Calculated properties

* fluorinated (-111) surface of monoclinic HfO2 with 18.3 F atoms per nm², surface Hf atom (bonded to 3 F and 4 O; 2.7 Å below the surface's top heavy atom; one of 3 alike): r2SCAN+rVV10 (remark: the surface is metastable, as it has a lower form) min. Hf-F bond distance 2.01 Å, length of the longest hafnium–fluorine bond 2.18 Å, min. Hf-O bond distance 2.06 Å, length of the longest hafnium–oxygen bond 2.12 Å
* vanadium trialuminide (I4/mmm), tetragonal D0_22, V excess of 0.2 at.%: r2SCAN + dilute-defect thermodynamics (remark: this method missed its lab check on diffusion in compounds) in-plane (⟂ c) effective diffusion activation energy at 300 °C, Al vacancy mechanism, including formation and migration terms 2.41 eV
* the gas-phase dissociative electron attachment e⁻ + PdOCl → PdO + Cl⁻: r2SCAN-D4//ωB97X-D3(BJ) (remark: not checked against measurements) minimum energy thermochemically required for the reaction at 0 K -0.06 eV
* gallium arsenide (F-43m), tensile loading in the [211] direction, uniaxial stress state: RPBE true tensile stress at 15% strain 9.86 GPa, true tensile stress at 16.3% strain 9.91 GPa, true tensile stress at 17.5% strain 9.88 GPa, true tensile stress at 18.8% strain 9.56 GPa, true tensile stress at 20% strain 9.00 GPa
* gaseous TiF4(PH3), name: tetrafluoro(phosphine)titanium: ωB97M-V//ωB97X-D3(BJ) Ti(3d) character of the attached electron's orbital after anion fragmentation 73 %, F(2p) character of the attached electron's orbital after anion fragmentation 14 %, portion of the attached electron's MO in the fragmented anion not spanned by the occupied free-atom shells 10 %, RMS radius of the excess-electron orbital in the fragmented anion 1.1 Å
* Ge segregated at the Σ5 (210)[001] symmetric tilt grain boundary in bcc Mo, areal solute density 1/0.89 nm⁻²: PBEsol (remark: only its sign in r2SCAN was checked against measurements) change in ideal work of separation per segregant atom, Rice-Wang thermodynamic model, segregant at its most favourable site on either fracture surface (negative if embrittling) -1.22 eV
* gas-phase reaction SnH3(OiPr) → SnH2 + iPrOH: PBE0-D3(BJ) magnitude of the imaginary frequency at the transition state 1374 cm-1, interatomic distance between tin and hydrogen in the transition state, for the bond that breaks 1.765 Å, interatomic distance between tin and oxygen in the transition state, for the bond that breaks 2.152 Å, forming O-H bond length in the transition state 1.488 Å
* N-adsorbed Cu(100) (θ = 1.0 N/nm², initially adsorbate-free surface), reaction NH3(g) → N(surface) + 3/2 H2(g), surface area of 1.01 nm² per cell: RPBE//r2SCAN+rVV10 (remark: r2SCAN+rVV10 missed its lab check) mean differential reaction energy over the range from zero to this coverage 1.79 eV
* dissociation of adsorbed Al(CH3CH(CH2)CH3)2Cl into adsorbed Al(CH3CH(CH2)CH3)Cl and CH3CH(CH2)CH3 on Al-terminated Al3Ta(110): rev-vdW-DF2 (remark: this method puts whole depositions too far uphill; a pose with a barely broken bond is lower) energy change of the surface reaction, each species adsorbed on its own 0.14 eV
* AlN(0001) with 75% of the surface Al atoms terminated by NH2 and 25% by NH3, after replacement of 3.0 NH2/nm² with Br, surface area of 1.00 nm² per cell: HSE06//r2SCAN+rVV10 (remark: a rebuilt layer, which a real surface needn't reach; the polar slab has an unscreened field) change in vacuum level on surface modification, aligned to the potential in the slab interior 1.66 eV
* a-Ga2O3, O atom (bonded to 3 Ga; 3.55 Å from the defect) at an O vacancy holding two H (charge +2; as one H on metal and a hydroxyl; the missing O was bonded to 3 Ga; nearest metals Ga at 1.8 Å, Ga at 1.9 Å, Ga at 2.4 Å, Ga at 3.1 Å and Ga at 3.5 Å): r2SCAN (remark: not checked against measurements; a learned potential made the glass; without the cell's charged background, about 0.2 eV higher per unit of positive charge; with the core hole its sign may differ) O 1s BE shift (initial state only) vs. mean O BE of the defect-free film 0.44 eV, O 1s binding energy shift in the initial-state approximation, relative to the same atom without the defect 0.18 eV
* aqueous half-reaction [Ru(NH3)(H2O)5]⁴⁺ + e⁻ ⇌ [Ru(NH3)(H2O)5]³⁺: ωB97M-V/SMD//B3LYP-D4 with 12 explicit outer waters (remark: the method's mean absolute error on like measurements is 0.19 V) standard electrode potential vs SHE 2.19 V
* 4H-SiC (P63mc), V on C's site, 4H polytype, quasi-cubic (k) C site, neutral, 3 unpaired electrons, V relaxed off the site, like an interstitial beside a vacancy, 1e20 defects/cm³: PBEsol (partly with r2SCAN force constants) + T-matrix and Boltzmann transport (remark: the same calculation in r2SCAN missed its lab check; leaves out scattering by the defect's spin or reorientation; from a small supercell, whose images affect the defect strongly) mean defect-induced phonon scattering rate at 2 THz 0.63 ns⁻¹, mean defect-induced phonon scattering rate at 3 THz 4.3 ns⁻¹, mean defect-induced phonon scattering rate at 4 THz 27 ns⁻¹, mean defect-induced phonon scattering rate at 6 THz 190 ns⁻¹, mean defect-induced phonon scattering rate at 8 THz 210 ns⁻¹, mean defect-induced phonon scattering rate at 12 THz 180 ns⁻¹
* the reaction Ir(acac)3* → Ir(acac)2* + acac* on Ir(111) precovered with 5.0 O per nm², 1.61 nm² cell, acac: acetylacetonate: rev-vdW-DF2 (remark: this method missed its lab check on clean surfaces' barriers; any barrier to entering the layer is left out; DFT didn't follow the whole path) E_TS relative to the gas-phase reactant -0.42 eV
* a-InGaZnO (In:Ga:Zn = 2:1:2), In atom (bonded to 6 O; 3.83 Å from the defect) at an O vacancy holding two H (charge +2; as one H on metal and a hydroxyl; the missing O was bonded to 2 In, 1 Ga and 1 Zn; nearest metals Zn at 1.9 Å, In at 2.2 Å, Ga at 2.4 Å, In at 2.6 Å and Zn at 3.2 Å): HSE06 on r2SCAN geometries (remark: such values missed their lab check, which had only other elements; a learned potential made the glass) nuclear quadrupole interaction constant C_Q(¹¹⁵In) 212 MHz
* amorphous phase of InGaZnO4 (3 K/ps quench), Ga atom (bonded to 5 O; 3.12 Å from the defect) at an O vacancy (charge +2; the missing O was bonded to 3 In; nearest metals In at 2.3 Å, In at 2.6 Å, In at 2.7 Å, Ga at 2.8 Å and Ga at 3.1 Å): HSE06 on r2SCAN geometries (remark: such values missed their lab check; a learned potential made the glass) gallium-71 quadrupolar coupling C_Q -7.7 MHz
* the Al vacancy on Al/Ru-terminated Os2Al3-type Ru2Al3(112), ideal cut, lowest-energy termination: RPBE (remark: the same calculation in r2SCAN missed its lab check on pure metals' adatoms; this ideal face wouldn't be stable in equilibrium; uses lower magnetic states in which it wasn't relaxed) migration energy along [-110] 1.00 eV, E_a of diffusion ∥ [-110], formation energy included, stoichiometric crystal at 300 °C 1.87 eV, E_m along [-110] (from the lowest metastable state on the path) 0.34 eV, migration energy perpendicular to [-110] 1.93 eV, E_a of diffusion ⊥ [-110], formation energy included, stoichiometric crystal at 300 °C 2.80 eV
* LiAu3Sn4 (P63mc), r2SCAN structure: LAK + Boltzmann transport with a constant mean free path (remark: the same calculation in r2SCAN missed its lab check; so anisotropic that a polycrystal's value can lie far from the mean) ordinary R_H at 295 K (H ∥ a, low-field limit, negative if electron-like) 0.993 ×10⁻¹⁰ m³/C, initial slope dρ_H/dB of the ordinary Hall resistivity at 295 K for B ∥ c (negative if electron-like) 6.23 ×10⁻¹⁰ m³/C, 295 K ordinary Hall coeff. (low field, avg. over directions, − for electrons, + for holes) 2.74 ×10⁻¹⁰ m³/C
* the gas-phase dissociative electron attachment e⁻ + TeMe(CF3) → TeMe⁻ + CF3: ωB97M-V//ωB97X-D3(BJ) (remark: not checked against measurements) minimum energy thermochemically required for the reaction at 0 K 0.65 eV
* interstitial H in a stack of monoclinic HfO2(010) between W(110) electrodes with 5.6 more O per nm², 3.3 Å inside the electrode from interface 1, 9.4×10¹³ per cm²: r2SCAN (remark: one site in one model; only its sign was checked against measurements) ΔΦ_e, positive for increasing effective work function 0.00 eV
* clean Co(0001), O atom (bonded to C, and to 3 Co of the surface; accepting an H bond from O) of intact adsorbed acetylacetone (enol), adsorbate coverage of 1.19 per nm²: r2SCAN+rVV10 bonded O–C distance 1.36 Å, minimum adsorbate–substrate bond length d(O–Co) 2.06 Å, max. O-Co bond length (adsorbate-substrate) 2.23 Å, H···acceptor distance of the hydrogen bond accepted from O 2.04 Å, height relative to the topmost heavy atom of the surface before adsorption 1.6 Å
* [CaF(H2O)7]⁺(aq), DD-8 geometry, singlet: B3LYP-D4/C-PCM with 12 explicit outer waters mean length of the Ca–F bonds 2.392 Å, average Ca–O distance to the coordinated water molecules 2.525 Å, number of hydrogen bonds donated to outer-sphere water molecules 14, number of H-bonds accepted from outer-shell waters 8
* OH⁻ attack in aqueous solution that breaks the Si–Si bond of SiF-Si below the dimer of a nine-atom Si(100) cluster passivated with hydrogen, explicit solvation by 3 further H2O, 1 mol dm⁻³ etchant, by an associative mechanism: LC-ωPBE-D3(BJ)/SMD//B3LYP-D4 (remark: this method missed its lab check) Gibbs energy of activation at 25 °C taken as the largest increase from the reactants or any preceding minimum 43.6 kJ mol⁻¹, common logarithm of the transition-state theory (TST) rate per bond per second in 1 molar etchant at 25 °C 5.2
* a-InGaZnO (In:Ga:Zn = 1:3:6), O atom (bonded to 1 In, 1 Ga and 2 Zn; 2.73 Å from the defect) at interstitial H (charge -1; as H on metal; nearest metals Zn at 1.7 Å, In at 1.8 Å, In at 2.7 Å, Zn at 3.3 Å and In at 3.4 Å): HSE06 on r2SCAN geometries (remark: such values missed their lab check; a learned potential made the glass; usually not the lowest form at this charge) nuclear quadrupole coupling constant C_Q of ¹⁷O -3.64 MHz
* gas-phase reaction GeCl4(OMe2) → GeCl4 + Me2O: r2SCAN-D4//PBE0-D3(BJ) (remark: not checked against measurements; a ligand is only loosely held) enthalpy of bond dissociation at 298 K 12.5 kJ mol⁻¹
* interfacial Al in the Mo(110)/Ti-TiN(111) coincidence interface (Ti-terminated TiN), A = 0.98 nm² per solute, coincidence lattice of 14:13 surface meshes, azimuthal rotation 0.8°, TiN strained by 0.2% and -2.7%: RPBE (remark: the same calculation in r2SCAN missed its lab check; an idealized interface, with no sites tried inside the TiN) change in ideal work of separation per segregant atom, Rice-Wang thermodynamic model, segregant on the Mo fracture surface (negative if embrittling) -0.59 eV
* polar orthorhombic (Pca21) Hf0.5Zr0.5O2 with Ti on 6.25% of the cation sites, (111) layer under equibiaxial strain of +2%, one Hf15Zr15Ti2O64 special quasi-random cell, domain-wall-free switching with interchange of spacer and polar sublayers: r2SCAN+rVV10 (remark: this method missed its lab check; another path to the same state is lower; real films switch at far lower fields) intrinsic coercive field from the maximum slope of the switching path, forward 10.5 MV/cm, backward-switching intrinsic E_c, from the steepest gradient of the energy–polarization path 10.8 MV/cm
* the reaction Ru(C2H5)Cp(CO)2* → Ru(C2H4)Cp(CO)2* + H* on Ru(0001) precovered with 10.1 O per nm², 1.59 nm² cell: harmonic transition-state theory on RPBE//rev-vdW-DF2 (remark: any barrier to entering the layer is left out; may be too fast, as any rise to the separated fragments isn't counted) decadic logarithm of the reactive sticking coefficient at 300 °C in the absence of blocking by the layer -22.4
* β-silicon nitride (P63/m), C–C complex (C_Si–C_Si), charge -1, spin 1/2, about C1 symmetry, nucleus: Si with 4 N at 1.63 to 1.80 Å, 2.98 Å from the atom with the most spin: HSE06 (remark: this charge is never the stable one; the isotropic part lacks core polarization) isotropic HFCC of ²⁹Si -46.3 MHz, ²⁹Si anisotropic hyperfine parameter b (with A∥ = a + 2b) -2.67 MHz
* Si-Ge bond breaking by F⁻(aq) in SiGe modeled as a SiH3-GeH3 cluster, explicit solvation by 3 further H2O, 1 mol dm⁻³ etchant, by an associative mechanism: ωB97M-V/SMD//B3LYP-D4 (remark: this method missed its lab check; the change with temperature is unreliable; ωB97M-V's barriers for Ge and SiGe are far above those from measured etch rates) Gibbs energy of activation at 80 °C taken as the largest increase from the reactants or any preceding minimum 81.5 kJ mol⁻¹, common logarithm of the transition-state theory (TST) rate per bond per second in 1 molar etchant at 80 °C 0.8
* the aqueous equilibrium [Co(H2O)6]²⁺ + F⁻ ⇌ [CoF(H2O)5]⁺ + H2O: ωB97M-V/SMD//B3LYP-D4 with no outer waters (remark: this method missed its lab check; the method's mean absolute error on like measurements is 8.1 log units) log K for binding at 25 °C 13.6, ΔG° of reaction at 25 °C -77.8 kJ mol⁻¹
* MgO (Fm-3m), Ni on Mg's site: HSE06 (remark: this method missed its lab check on levels) zero-phonon line energy E_ZPL for capture of a hole by the defect with charge -1 5.49 eV, Franck–Condon shift for hole capture at charge -1 1.38 eV, mean phonon energy of the q → q + 1 hole-capture transition with q = -1 72 meV, lower-bound estimate of the Huang–Rhys parameter S for hole trapping in charge state -1 19.1, classical NMP hole-capture barrier (initial charge state -1) 3.05 eV, luminescence band maximum for radiative capture of a hole by the defect with charge -1 4.11 eV